DFT results

Task: estimate the r²SCAN result for a (112̄0)-oriented WZ AlAs surface (18.0-Å-thick slab).
Answer: average distance from each atom to its closest neighbor 2.438 Å, height difference between the highest and lowest nuclei in the film 16.41 Å and shortest nearest-neighbor distance 2.392 Å

Task: estimate the r²SCAN result for a (010)-oriented Ag₅Ga₆Mg surface (#12) (4.4-Å-thick slab).
Answer: average distance from each atom to its closest neighbor 2.802 Å, height difference between the highest and lowest nuclei in the film 3.147 Å and shortest nearest-neighbor distance 2.774 Å

Q: What does r²SCAN give for a (112̄0)-oriented Co₂Rh₃Ru surface (#156) (5.3-Å-thick slab)?
A: The average distance from each atom to its closest neighbor is 2.489 Å, the height difference between the highest and lowest nuclei in the film is 3.982 Å and the shortest nearest-neighbor distance is 2.377 Å.

Task: estimate the r²SCAN result for a (112̄0)-oriented In₆Pd₂Rh surface (#164) (8.9-Å-thick slab).
Answer: average distance from each atom to its closest neighbor 2.700 Å, height difference between the highest and lowest nuclei in the film 6.905 Å and shortest nearest-neighbor distance 2.674 Å

Task: estimate the r²SCAN result for a (001)-oriented CuNi₂ surface (#15) (10.1-Å-thick slab).
Answer: average distance from each atom to its closest neighbor 2.439 Å, height difference between the highest and lowest nuclei in the film 8.222 Å and shortest nearest-neighbor distance 2.419 Å

Q: What does GGA-PBEsol give for a (001)-oriented OV surface (#129) (4.5-Å-thick slab)?
A: The average distance from each atom to its closest neighbor is 1.996 Å, the height difference between the highest and lowest nuclei in the film is 2.452 Å and the shortest nearest-neighbor distance is 1.996 Å.

Task: estimate the r²SCAN result for a (101̄0)-oriented Ag₃Au₂La₃ surface (#189) (19.3-Å-thick slab).
Answer: average distance from each atom to its closest neighbor 3.012 Å, height difference between the highest and lowest nuclei in the film 17.80 Å and shortest nearest-neighbor distance 2.879 Å

Task: estimate the r²SCAN result for a (001)-oriented N₃Y₂Zr₂ surface (#12) (5.5-Å-thick slab).
Answer: average distance from each atom to its closest neighbor 2.209 Å, height difference between the highest and lowest nuclei in the film 3.667 Å and shortest nearest-neighbor distance 2.128 Å

Task: estimate the r²SCAN+D3(BJ) result for a two-dimensional (2D) nanosheet of Se₆Sn₂Ti (#12) (number of layers: 1).
Answer: average distance from each atom to its closest neighbor 2.635 Å, vertical distance between the top and bottom atoms 3.167 Å, lattice parameter along the a axis 3.734 Å and cell length b 19.61 Å

Task: estimate the GGA-PBEsol result for a (112̄0)-oriented NiO₂Pt surface (#166) (7.1-Å-thick slab) (remark: not the ground state).
Answer: average distance from each atom to its closest neighbor 1.910 Å, height difference between the highest and lowest nuclei in the film 5.672 Å and shortest nearest-neighbor distance 1.882 Å

Q: What does HSE06+D3 give for a two-dimensional (2D) nanosheet of AsGaSiTe (#156) (number of layers: 1)?
A: The average distance from each atom to its closest neighbor is 2.454 Å, the vertical distance between the top and bottom atoms is 4.761 Å and the lattice parameter along the a axis is 3.848 Å.

Task: estimate the r²SCAN result for the (11-20) surface of Hf3ZrBi2As2 (P3m1) (7.8 Å film).
Answer: average distance from each atom to its closest neighbor 2.693 Å, height difference between the highest and lowest nuclei in the film 6.648 Å and shortest nearest-neighbor distance 2.562 Å

Q: What does r²SCAN give for the (100) surface of Ni6SnTeSe (I4mm) (3.7 Å film)?
A: The average distance from each atom to its closest neighbor is 2.379 Å, the height difference between the highest and lowest nuclei in the film is 3.345 Å and the shortest nearest-neighbor distance is 2.312 Å.

Task: estimate the r²SCAN result for a (110)-oriented β-cristobalite-type GeO₂ surface (#122) (7.2-Å-thick slab).
Answer: average distance from each atom to its closest neighbor 1.708 Å, height difference between the highest and lowest nuclei in the film 6.741 Å and shortest nearest-neighbor distance 1.628 Å

Task: estimate the r²SCAN result for a (100)-oriented RuW₈ surface (#139) (9.4-Å-thick slab).
Answer: average distance from each atom to its closest neighbor 2.619 Å, height difference between the highest and lowest nuclei in the film 7.581 Å and shortest nearest-neighbor distance 2.578 Å

Q: What does r²SCAN give for a (101̄0)-oriented Al₂GaNi₄Y surface (#166) (3.5-Å-thick slab)?
A: The average distance from each atom to its closest neighbor is 2.365 Å, the height difference between the highest and lowest nuclei in the film is 3.387 Å and the shortest nearest-neighbor distance is 2.213 Å.

Q: What does GGA-PBEsol give for the (010) surface of Ti2VN3 (P21/m) (8.8 Å film)?
A: The average distance from each atom to its closest neighbor is 1.988 Å, the height difference between the highest and lowest nuclei in the film is 7.338 Å and the shortest nearest-neighbor distance is 1.886 Å.

Q: What does r²SCAN give for a (112̄0)-oriented AsCa₂Cu₂Sb surface (#187) (8.6-Å-thick slab)?
A: The average distance from each atom to its closest neighbor is 2.587 Å, the height difference between the highest and lowest nuclei in the film is 7.087 Å and the shortest nearest-neighbor distance is 2.347 Å.

Task: estimate the HSE result for a (010)-oriented Mg₃S₂Se surface (#9) (6.1-Å-thick slab).
Answer: average distance from each atom to its closest neighbor 2.407 Å, height difference between the highest and lowest nuclei in the film 4.474 Å and shortest nearest-neighbor distance 2.360 Å

Q: What does r²SCAN give for the (010) surface of BaAg2InSn (Imm2) (9.6 Å film)?
A: The average distance from each atom to its closest neighbor is 2.925 Å, the height difference between the highest and lowest nuclei in the film is 7.703 Å and the shortest nearest-neighbor distance is 2.742 Å.

Q: What does r²SCAN give for a (001)-oriented GeRhTe surface (#61) (11.5-Å-thick slab)?
A: The average distance from each atom to its closest neighbor is 2.485 Å, the height difference between the highest and lowest nuclei in the film is 9.957 Å and the shortest nearest-neighbor distance is 2.355 Å.

Q: What does HSE give for a (100)-oriented Al₂Ga₃InN₆ surface (#5) (9.6-Å-thick slab)?
A: The average distance from each atom to its closest neighbor is 1.883 Å, the height difference between the highest and lowest nuclei in the film is 8.290 Å and the shortest nearest-neighbor distance is 1.792 Å.

Task: estimate the GGA-PBEsol result for the (11-20) surface of BaSn2Te3 (P-3m1) (9.2 Å film).
Answer: average distance from each atom to its closest neighbor 3.027 Å, height difference between the highest and lowest nuclei in the film 7.244 Å and shortest nearest-neighbor distance 2.954 Å

Task: estimate the HSE result for the (100) surface of AlB5N6 (C2) (11.9 Å film).
Answer: average distance from each atom to its closest neighbor 1.553 Å, height difference between the highest and lowest nuclei in the film 10.82 Å and shortest nearest-neighbor distance 1.488 Å

Task: estimate the r²SCAN result for the (110) surface of ReSeTe (F-43m) (9.0 Å film).
Answer: average distance from each atom to its closest neighbor 2.502 Å, height difference between the highest and lowest nuclei in the film 7.821 Å and shortest nearest-neighbor distance 2.339 Å

Task: estimate the GGA-PBEsol result for a slab model of the (100) surface of CaCu₄Mg₂ (~13 Å thick, indexed on the ordered crystal's axes, outermost Cu replaced by Ag).
Answer: average distance from each atom to its closest neighbor 2.587 Å, vertical distance between the top and bottom atoms 12.51 Å and substituent–host nearest-neighbor distance in the film 2.595 Å

Task: estimate the r²SCAN+D3(BJ) result for a two-dimensional (2D) nanosheet of In₂Se₄Zn (#156) (number of layers: 1).
Answer: average distance from each atom to its closest neighbor 2.542 Å, vertical distance between the top and bottom atoms 9.977 Å and lattice parameter along the a axis 4.039 Å

Q: What does GGA-PBEsol give for a slab model of the (001) surface of CoGe₂La (ca. 8 Å thick, outermost cobalt exchanged for nickel)?
A: The average distance from each atom to its closest neighbor is 2.549 Å, the vertical distance between the top and bottom atoms is 6.428 Å and the substituent–host nearest-neighbor distance in the film is 2.353 Å.

Task: estimate the r²SCAN result for a (100)-oriented CHf₂NZr₂ surface (#65) (7.5-Å-thick slab).
Answer: average distance from each atom to its closest neighbor 2.225 Å, height difference between the highest and lowest nuclei in the film 6.617 Å and shortest nearest-neighbor distance 2.175 Å

Task: estimate the r²SCAN result for a (100)-oriented CuIr₂Sc₃ surface (#65) (6.8-Å-thick slab).
Answer: average distance from each atom to its closest neighbor 2.696 Å, height difference between the highest and lowest nuclei in the film 4.947 Å and shortest nearest-neighbor distance 2.657 Å

Q: What does GGA-PBEsol give for a two-dimensional (2D) nanosheet of MgO₈Sn₆Zn?
A: The average distance from each atom to its closest neighbor is 2.137 Å, the vertical distance between the top and bottom atoms is 6.870 Å, the lattice parameter along the a axis is 5.443 Å, the mean interatomic distance between magnesium and its 4 nearest neighbouring atoms is 1.974 Å and the mean interatomic distance between zinc and its 4 nearest neighbouring atoms is 1.991 Å.

Q: What does HSE give for a (100)-oriented OSrTeZn surface (#36) (4.2-Å-thick slab)?
A: The average distance from each atom to its closest neighbor is 2.218 Å, the height difference between the highest and lowest nuclei in the film is 4.613 Å and the shortest nearest-neighbor distance is 1.865 Å.